Computed values

| compound | symmetry | system | method | remark | result |
|---|---|---|---|---|---|
| Cs3RbSc4S8 | R3m | - | r2SCAN+rVV10 | doubtful | direction-averaged hole mass mh (harmonic mean) 0.589 m0 |
| KRb3Cu2Au2Cl4Br8 | P-4m2 | - | DFT (r2SCAN) | - | direction-averaged hole mass mh (harmonic mean) 0.249 m0 |
| InSb3S6 | Cmc21 | - | DFT (LDA) | - | direction-averaged hole mass mh (harmonic mean) 1.078 m0 |
| Ba2MgAl2As4 | C2/m | - | r2SCAN+rVV10 | - | direction-averaged hole mass mh (harmonic mean) 0.490 m0 |
| Cs2PdTeSe | Pmc2_1 | - | vdW-DF3-opt1 | - | direction-averaged hole mass mh (harmonic mean) 1.684 m0 |
| SrTeO4 | C2/c | - | DFT (LDA) | doubtful | direction-averaged hole mass mh (harmonic mean) 2.604 m0 |
| MgLaCuP2 | P3m1 | - | hybrid DFT (HSE06) | - | direction-averaged hole mass mh (harmonic mean) 0.352 m0 |
| Mg6Zn2Se5STe2 | Fmm2 | - | LMBJ | doubtful | direction-averaged hole mass mh (harmonic mean) 0.826 m0 |
| AlIn2GaTeSeS2 | Pm | - | DFT (LDA) | - | direction-averaged hole mass mh (harmonic mean) 0.458 m0 |
| SrPb2Te3 | P-3m1 | - | DFT-PBEsol | - | direction-averaged hole mass mh (harmonic mean) 0.231 m0; Hill shear modulus 23.43 GPa; aggregate Young's modulus Y (VRH) 59.14 GPa; C11 70.66 GPa; C12 19.59 GPa |
| Cs2AlH5 | P4/mmm | - | MGGAC | - | direction-averaged hole mass mh (harmonic mean) 1.127 m0 |
| TiAuAl | F-43m | - | DFT (r2SCAN) | - | direction-averaged hole mass mh (harmonic mean) 1.630 m0 |
| MgCd2SSe2 | Imm2 | - | hybrid DFT (HSE06) | doubtful | direction-averaged hole mass mh (harmonic mean) 0.415 m0 |
| AgCrP2S6 | P2/c | freestanding sheet, 1-layer | r2SCAN+rVV10 | not the ground state; doubtful | direction-averaged hole mass mh (harmonic mean) 2.718 m0 |
| Li8TeSe3O16 | P2 | - | DFT-PBEsol | doubtful | direction-averaged hole mass mh (harmonic mean) 3.215 m0 |
| BaSn2Te3 | Pmc2_1 | - | r2SCAN+SOC | - | direction-averaged hole mass mh (harmonic mean) 0.717 m0 |
| Ga4AlBAs4Sb2 | Cm | - | DFT (r2SCAN) | - | direction-averaged hole mass mh (harmonic mean) 0.132 m0; Hill shear modulus 48.16 GPa; aggregate Young's modulus Y (VRH) 118.1 GPa; alloy formation enthalpy from the Imm2 parent compounds Ga2BAs2Sb and Ga2AlAs2Sb 19.30 meV atom⁻¹; Poisson's ratio νH in the Hill approximation 0.226; hardness (Vickers, empirical estimate) 7.273 GPa |
| MgTi3O6 | R-3 | - | DFT (LDA) | doubtful: the gap is so narrow that the bands may be inverted | direction-averaged hole mass mh (harmonic mean) 2.239 m0 |
| BaSe2S | P-421m | - | PBEsol+D3(BJ) | - | direction-averaged hole mass mh (harmonic mean) 0.688 m0 |
| SrLaAuSTe2 | Cmcm | - | PBEsol+D3(BJ) | - | direction-averaged hole mass mh (harmonic mean) 0.285 m0 |
| K2MgZrSe4 | P2/m | - | MVS | - | direction-averaged hole mass mh (harmonic mean) 0.566 m0 |
| CaMgC3 | Pmn21 | - | DFT-PBEsol | - | direction-averaged hole mass mh (harmonic mean) 1.284 m0; Hill shear modulus 27.29 GPa; aggregate Young's modulus Y (VRH) 72.98 GPa; maximum zone-centre vibrational frequency of the computational cell 1763 1/cm; Poisson's ratio νH in the Hill approximation 0.337; polycrystalline longitudinal sound velocity 6.917 km/s |
| BaAg2SiS2Te2 | C2 | - | DFT-PBEsol | - | direction-averaged hole mass mh (harmonic mean) 0.409 m0 |
| Bi2Sb2STe5 | P2/m | freestanding sheet, layer count 2 | rVV10 | doubtful | direction-averaged hole mass mh (harmonic mean) 0.280 m0 |